* Mg-substituted ZnO in the layered hexagonal phase, kept flat, with Mg at 16.7% cation-site occupancy, pinned to the wurtzite polymorph's (0001) surface mesh, biaxial in-plane strain of +1%, cation disorder from a single Zn$_{40}$Mg$_{8}$O$_{48}$ SQS: r²SCAN (remark: not checked against measurements) energy relative to the wurtzite film 175.4 meV per formula unit
* amorphous In-Ga-Zn oxide (In:Ga:Zn = 1:3:2), Ga atom (bonded to 4 O; 3.69 Å from the defect) at interstitial H (charge -1; as H on metal; nearest metals Zn at 1.6 Å, In at 2.1 Å, Ga at 2.4 Å, Ga at 3.1 Å and Ga at 3.2 Å): HSE06 on r2SCAN geometries (remark: such values missed their lab check; a learned potential made the glass; usually not the lowest form at this charge; includes a lasting rearrangement of the glass) quadrupole coupling C_Q of ⁷¹Ga -16.2 MHz
* cobalt silicide CoSi$_{2}$ (No. 225), freestanding 0.71-nm-thick (100)-oriented thin film, ordered array of 7.1 hydrogen adatoms per nm² on the upper face of 5 atomic layers ending in silicon on both sides: r²SCAN (remark: this method missed its lab check on elements' work functions) work function (mean of the top and bottom faces) 4.78 eV
* gas-phase dissociative electron attachment e⁻ + NiCp(allyl) → NiCp⁻ + allyl: ωB97M-V//ωB97X-D3(BJ) (remark: not checked against measurements; a ground state's spin is unsure) thermochemical threshold energy at 0 K 2.21 eV
* intermetallic SrPdCd$_{2}$ (No. 63), relaxed using the r2SCAN functional, a the shortest axis and b the longest: PBEsol + Boltzmann transport with a constant mean free path (remark: the same calculation in r2SCAN missed its lab check; the mean Hall coefficient's sign depends on the scattering that is assumed; so anisotropic that a polycrystal's value can lie far from the mean) ordinary weak-field Hall coefficient at 295 K (negative if electron-like) (field along a) -0.472 ×10⁻¹⁰ m³/C, ordinary weak-field Hall coefficient at 295 K (negative if electron-like) (field along b) -0.781 ×10⁻¹⁰ m³/C, ordinary weak-field Hall coefficient at 295 K (negative if electron-like) (field along c) 0.391 ×10⁻¹⁰ m³/C, ordinary weak-field Hall coefficient at 295 K (negative if electron-like) (averaged over directions) -0.287 ×10⁻¹⁰ m³/C
* InGaZnO4 (P2/m), Al on Ga's site next to interstitial F, Ga and Zn ordered in rows, charge 0, spin 1/2, about C1 symmetry, nucleus: O with 1 Ga at 1.87 Å and 2 Zn at 1.99 to 2.01 Å, 2.34 Å from the atom with the most spin: r2SCAN on HSE06 geometries quadrupole coupling eQVzz/h of ¹⁷O 3.68 MHz, net spin on the atom (in its Voronoi cell) 0.236 electrons
* process TaO$_{2}$(g) + e⁻ → TaO(g) + O⁺(g) + 2e⁻: r2SCAN-D4//ωB97X-D3(BJ) (remark: not checked against measurements) thermochemical threshold energy at 0 K 20.80 eV
* isolated neutral O–Sr atom pair, spin-polarized (unrestricted), lowest state found: scalar-relativistic r2SCAN net number of unpaired spins (0.45 Å apart) 0.00, net number of unpaired spins (0.5 Å apart) 2, net number of unpaired spins (0.6 Å apart) 0.00, net number of unpaired spins (0.7 Å apart) 0.00, net number of unpaired spins (0.8 Å apart) 0.00, net number of unpaired spins (0.9 Å apart) 0.00